{"formula": "Fe5W3", "sg": "No. 229", "xc": "WC", "DOS near EF (about ±0.2 eV) [states/eV per atom]": 1.070, "spin polarisation in the vicinity of the Fermi level [%]": 32.39, "largest atomic spin magnetic moment [μB]": 2.412}
{"formula": "BaIr2P2", "sg": "No. 139", "xc": "DFT-r2SCAN", "DOS near EF (about ±0.2 eV) [states/eV per atom]": 0.469}
{"formula": "lithium nickelate (LiNiO2)", "sg": "No. 123", "case": "at the lattice parameters of LiTiO2", "xc": "LDA+U", "DOS near EF (about ±0.2 eV) [states/eV per atom]": 0.443, "average Fermi velocity [10⁵ m/s]": 2.965, "spin polarisation in the vicinity of the Fermi level [%]": 86.44}
{"formula": "NiMo", "sg": "No. 123", "xc": "DFT-PBE", "DOS near EF (about ±0.2 eV) [states/eV per atom]": 1.094, "average Fermi velocity [10⁵ m/s]": 3.824, "free-carrier plasma energy averaged over all directions [eV]": 6.729, "ωp (basal plane) [eV]": 7.173, "free-carrier plasma energy in the c direction [eV]": 5.738, "mean ρ0 × λ over crystal directions [10⁻¹⁶ Ω m²]": 5.540}